First-principles data

Formula, Space group, Method, Result
Mg2VO4, I41/amd, PBE+U, ΔH_f -2.81 eV atom⁻¹
Se5TaV, "I4mm, no. 107", PBE, D(E) averaged from about 0.2 eV below to about 0.2 eV above E_F 0.664 states/eV per atom